Q: What does GGA-PBEsol give for B2Te5 [I4/m, tetragonal]?
A: The energy of formation is 0.23 eV/atom.

Task: estimate the GGA-PBEsol result for NaBiO3 [R3c] (started as Cc).
Answer: energy of formation -1.15 eV/atom

Task: estimate the GGA-PBE result for NiMnPd2O4 [C2/m, monoclinic].
Answer: energy of formation -0.96 eV/atom

Task: estimate the PBE+D3(BJ) result for Mo2S2SeTe [P3m1, trigonal].
Answer: energy of formation -0.69 eV/atom

Task: estimate the vdW-DF-cx result for HfMg2GeO6 [R3, rhombohedral] (remark: doubtful: it includes the strain energy of another functional's geometry).
Answer: energy of formation -2.81 eV/atom

Task: estimate the GGA-PBE result for CoRuCr6N2 [P4/mmm, tetragonal].
Answer: energy of formation -0.14 eV/atom

Task: estimate the GGA-PBE result for Al4Pt3 [C2/m, monoclinic] (remark: doubtful: it includes the strain energy of another functional's geometry).
Answer: energy of formation -0.72 eV/atom

Task: estimate the GGA-PBEsol result for NaSbSeTe [P3m1, trigonal].
Answer: energy of formation -0.32 eV/atom